DFT results

Crystal	Space group	Theory	Remark	Highest Γ-point phonon frequency [cm^-1]
tetragonal GaLi2Te4Tl	I-4, #82	PBEsol	without LO-TO splitting	343
orthorhombic MgNY3	Pmmm, #47	HSE12s	without LO-TO splitting	368